{"compound": "single Au adatom at a close-packed step on the Ir(100) surface", "method": "transition-state theory on RPBE with r2SCAN+rVV10's prefactor", "remark": "the same calculation in r2SCAN+rVV10 missed its lab check on barriers", "rate per path of hopping on the terrace (25 °C) [s⁻¹]": 42000, "rate per path of hopping on the terrace (100 °C) [s⁻¹]": 1.4e+06, "rate per path of hopping on the terrace (250 °C) [s⁻¹]": 8.1e+07, "rate per path of hopping on the terrace (400 °C) [s⁻¹]": 7.6e+08}
{"compound": "a single Pd adatom at a close-packed step of Au(100)", "method": "transition-state theory on RPBE with r2SCAN+rVV10's prefactor", "remark": "the same calculation in r2SCAN+rVV10 missed its lab check on barriers", "rate per path of hopping on the terrace (25 °C) [s⁻¹]": 0.46, "rate per path of hopping on the terrace (100 °C) [s⁻¹]": 170, "rate per path of hopping on the terrace (250 °C) [s⁻¹]": 150000, "rate per path of hopping on the terrace (400 °C) [s⁻¹]": 6.4e+06}